| Formula | Symmetry | System | Method | Remark | Result | experiment |
|---|---|---|---|---|---|---|
| RuNOF3 | Aea2 | - | optB86b-vdW | - | calculated band gap 1.27 eV | - |
| RbRh5S8 | C2/m | temperature: 600, bands: hse06, carriers: holes, doping: 19 | strained cells' stresses (r²SCAN) | - | longitudinal modulus, as AMSET was given it 125 GPa | - |
| ZnCoS2 | I-42d | (102) surface | r²SCAN | - | surface energy 0.70 J/m² | - |
| ScOI | Pmmn | - | r²SCAN+rVV10 | - | density 4.53 g/cm³; energy above competing phases 26 meV/atom; cohesive energy 5.65 eV/atom | - |
| Rb2PdP2 | Cmcm | (010) surface | r²SCAN+rVV10 | - | ionization potential 1.60 eV | - |
| Ba2Mg3CdAs4 | C222 | carriers: both | HSE06 with spin-orbit coupling where it matters, averaged at 300 K, over all directions | - | mean hole mass in HSE06 0.39 mₑ | - |
| Ti3CdC2 | P3m1 | - | r²SCAN | - | density 5.78 g/cm³; energy above competing phases 41 meV/atom; cohesive energy 5.80 eV/atom; states at Fermi level 0.44 per eV per atom | - |
| SrMg3Ag2 | P6/mmm | - | r²SCAN | - | formation energy -0.19 eV per atom | - |
| CsKCdSiTe4 | C2/c | - | HSE | - | formation energy -0.73 eV per atom | - |
| CuAsTeSe | Pnma | - | r²SCAN+rVV10 | - | net magnetic moment 0.00 μB per atom | - |
| NaGaSi7P2 | P21/m | temperature: 300 | Boltzmann equation in PET-MAD, on a structure that the potential relaxed and DFT didn't | - | share of the lattice thermal conductivity that is tunnelling between modes at 300 K by the Boltzmann equation in a learned potential 3.51 %; share of the heat-carrying phonons' scattering that is by four-phonon collisions at 300 K by the Boltzmann equation in a learned potential 13.2 %; free path beyond which half of the heat is carried at 300 K by the Boltzmann equation in a learned potential 27.9 nm; lattice thermal conductivity along a at 300 K by the Boltzmann equation in a learned potential 9.31 W/(m K); lattice thermal conductivity along b at 300 K by the Boltzmann equation in a learned potential 12.56 W/(m K); lattice thermal conductivity along c at 300 K by the Boltzmann equation in a learned potential 2.39 W/(m K) | - |
| Pt2TiO6 | P42/mnm | temperature: 300 | r²SCAN | - | lattice thermal conductivity in its best direction at 300 K by the Boltzmann equation in r2SCAN 33.89 W/(m K); mean lattice thermal conductivity with one isotope of each element at 300 K by the Boltzmann equation in r2SCAN 28.32 W/(m K); share of the heat-carrying phonons' scattering that is by four-phonon collisions at 300 K by the Boltzmann equation in r2SCAN 3.3 %; free path beyond which half of the heat is carried at 300 K by the Boltzmann equation in r2SCAN 84.4 nm; lattice thermal conductivity along a at 300 K by the Boltzmann equation in r2SCAN 25.15 W/(m K); lattice thermal conductivity along b at 300 K by the Boltzmann equation in r2SCAN 25.15 W/(m K) | - |
| LaSbTe | P4/nmm | - | r²SCAN+rVV10 | - | volume 31.1 Å³ per atom | - |
| TiCo4BeGa2 | P4/mmm | - | r²SCAN | - | density 7.95 g/cm³; energy above competing phases 29 meV/atom; cohesive energy 4.45 eV/atom; states at Fermi level 0.19 per eV per atom | - |
| In5Sn24Sb5 | F-43m | - | r²SCAN | - | formation energy 0.02 eV per atom | - |
| Tl2CuCdScTe4 | Cm | - | AMSET without the carriers' screening of phonons (r²SCAN's bands fitted to HSE06's, with spin-orbit coupling) | - | share of polar phonons in the pure crystal's scattering of holes at 600 K 97 %; ratio of the best axis's peak power factor with holes at 600 K by AMSET to the worst axis's at that doping 11.4; peak power factor with holes at 600 K by AMSET along the best axis 13.7 μW/(cm K²); conductivity with 10¹⁹ holes per cm³ at 600 K by AMSET 21 S/cm; mobility with 10¹⁹ holes per cm³ at 600 K by AMSET 13 cm²/(V s) | - |
| BaCuSbF | P4/nmm | (101) surface | r²SCAN+rVV10 | - | surface energy 0.65 J/m² | - |
| Ba2Sc2O5 | Pbam | - | an optimally tuned hybrid (PBE-based) | - | tuned share of exact exchange at short range 24.8 %; spread of the Wannier function that it's tuned on 1.54 Å² | - |
| ErWB4 | Pbam | (110) surface | r²SCAN | - | surface energy 2.83 J/m² | - |
| AlSbO4 | Cmmm | gap: G0W0, wavelength: 589, thickness: 500 | G0W0 from r²SCAN | - | calculated band gap by G0W0 to which the spectrum is moved 4.70 eV; calculated band gap by G0W0 4.70 eV | - |
| HgS | Pnma | temperature: 900, carriers: electrons, doping: 19 | r²SCAN | - | ratio of the best axis's peak power factor with electrons at 900 K by AMSET to the worst axis's at that doping 12.1; peak figure of merit with electrons at 900 K for an assumed lattice 0.70; electrons' deformation potential 2.9 eV; electronic permittivity, as AMSET was given it 7.0 | - |
| ZrNb3O8 | P-4m2 | - | r²SCAN, for the best-conducting or the mean polarisation | - | energy of the lowest plasmon for the best-conducting or the mean polarisation 2.37 eV | - |
| YPd3B | Pm-3m | - | r²SCAN | - | formation energy -0.63 eV per atom | - |
| NaInBiSb3 | Pnma | temperature: 600, bands: hse06, carriers: electrons, doping: 19 | r²SCAN's bands fitted to HSE06's (with spin-orbit coupling) | - | band gap of the bands used, in HSE06 with spin-orbit coupling 0.39 eV | - |
| Ti3Zn4Al5 | Pmmm | spin-orbit: if heavy | r²SCAN | - | resistivity at 300 K of a square wire 8 nm wide in r2SCAN, with any correction for spin-orbit coupling 24.0 μΩ cm | - |
| InGaPb2 | P2/c | - | GGA-PBEsol | - | logarithmic mean energy of the phonons that couple 5.1 meV; London penetration depth without defects 50 nm; coherence length without defects 93 nm; spread of the superconducting gap over the Fermi surface 21 %; product of λ and the phonons' mean square energy 66 meV² | - |
| TbCuGeH2 | P63/mmc | - | r²SCAN | 4f moments left out | net magnetic moment 0.00 μB per atom | - |
| Tl4Ca3O9 | C2/m | - | r²SCAN+rVV10 | - | formation energy -1.77 eV per atom | - |
| Mg2SeS | P-4m2 | temperature: 450 | r²SCAN | - | lattice thermal conductivity in its best direction at 450 K by the Boltzmann equation in r2SCAN 13.92 W/(m K); mean lattice thermal conductivity with one isotope of each element at 450 K by the Boltzmann equation in r2SCAN 13.52 W/(m K); share of the heat-carrying phonons' scattering that is by four-phonon collisions at 450 K by the Boltzmann equation in r2SCAN 15.9 %; free path beyond which half of the heat is carried at 450 K by the Boltzmann equation in r2SCAN 61.4 nm; lattice thermal conductivity along a at 450 K by the Boltzmann equation in r2SCAN 13.92 W/(m K); lattice thermal conductivity along b at 450 K by the Boltzmann equation in r2SCAN 13.92 W/(m K) | - |
| Ba3CdTi4O12 | Im-3m | (211) surface | r²SCAN | - | surface energy 0.84 J/m² | - |
| NH4F | P63mc | - | HSE06 with spin-orbit coupling | - | spin splitting at the conduction edge in HSE06 0.000 meV; band gap with spin-orbit coupling in HSE06 7.79 eV; spin splitting at the valence edge in HSE06 0.000 meV; linear coefficient of the conduction edge's spin splitting in HSE06 0.00 eV Å; excess of the least direct gap over the band gap with spin-orbit coupling in HSE06 0.26 eV; valley splitting of the valence edge in HSE06 0.000 meV | - |
| rocksalt InN | - | - | HSE | - | calculated least direct gap 1.82 eV | InN (wurtzite, P63mc): band gap = 0.7 eV (298 K, approximate) |